DFT results

Crystal, Symmetry, Case, Method, Remark, Result
C₂F₆Te, "P2₁/m, #11", -, SevenNet-0 (machine-learned potential), doubtful: it includes the strain energy of another functional's geometry, E_f -1.3 eV/atom
Na₂UO₄ (sodium monouranate), "Pbam, #55", shear strain of +4.5% between the [010] and [100] directions, mTASK, -, calculated Eg^dir 2.436 eV